Simulation summary

Cd3Zn2S3Se2 in Cm, strained +2.25% in shear between [001] and [010]
functional: DFT (PBEsol)
hole conductivity effective mass (directional harmonic mean): 0.254 m_e
energy difference ΔE with respect to the unstrained lattice: 0.658 meV per atom
shear stress component: 0.407 GPa

Sn4S7Se in P3m1
functional: DFT (PBEsol)
hole conductivity effective mass (directional harmonic mean): 0.559 m_e

γ-Ca2SiO4 in Pnma, -3% biaxial strain in the (001) plane
functional: DFT (PBEsol)
hole conductivity effective mass (directional harmonic mean): 3.182 m_e
energy difference ΔE with respect to the unstrained lattice: 13.58 meV per atom
mean in-plane stress (negative in compression): -5.241 GPa

MgSnS2 in P4/nmm, at 4 GPa
functional: GLLB-SC
hole conductivity effective mass (directional harmonic mean): 0.862 m_e

Al4SbAs2P in P-42m
functional: DFT-LDA
hole conductivity effective mass (directional harmonic mean): 0.235 m_e

SnSiO4 in Pc, (001) plane strained biaxially by +1.5%
functional: DFT (r2SCAN)
remark: doubtful
hole conductivity effective mass (directional harmonic mean): 5.304 m_e

nitratine (NaNO3) in R-3c, -1% uniaxial deformation along [11-20]
functional: DFT (r2SCAN)
remark: doubtful
hole conductivity effective mass (directional harmonic mean): 6.654 m_e

HfGe2SiO8 in P3, +2.4% (0001) biaxial strain, out-of-plane dimension fixed
functional: DFT (PBE)
remark: doubtful
hole conductivity effective mass (directional harmonic mean): 2.610 m_e

AlTaN2O in C2/m, +2.4% biaxial strain in the (001) plane
functional: DFT (PBEsol)
hole conductivity effective mass (directional harmonic mean): 0.831 m_e
energy difference ΔE with respect to the unstrained lattice: 18.21 meV per atom
mean in-plane stress (negative in compression): 10.22 GPa

rock-salt MgS in Fm-3m
functional: DFT (PBE)
hole conductivity effective mass (directional harmonic mean): 0.497 m_e

Mg2SnGeO4 in Cm, -3% uniaxial deformation along [100]
functional: DFT-LDA
remark: doubtful
hole conductivity effective mass (directional harmonic mean): 1.624 m_e

Cs2ZrBr3I3 in R3m, +3% biaxial strain in the (0001) plane
functional: DFT (r2SCAN)
hole conductivity effective mass (directional harmonic mean): 0.984 m_e
energy difference ΔE with respect to the unstrained lattice: 3.928 meV per atom
mean in-plane stress (negative in compression): 0.482 GPa

GeSiO4 in P63, at 9 GPa
functional: DFT (PBEsol)
hole conductivity effective mass (directional harmonic mean): 1.944 m_e

Sr2Ca2As2O in Cmm2, (100) plane strained biaxially by +2%
functional: DFT (r2SCAN)
hole conductivity effective mass (directional harmonic mean): 0.414 m_e
energy difference ΔE with respect to the unstrained lattice: 6.705 meV per atom
mean in-plane stress (negative in compression): 2.129 GPa

Sr3P4 in Fdd2
functional: DFT (PBEsol)
remark: doubtful
hole conductivity effective mass (directional harmonic mean): 1.058 m_e

zinc-blende AlP in F-43m
functional: PBE+D3
hole conductivity effective mass (directional harmonic mean): 0.350 m_e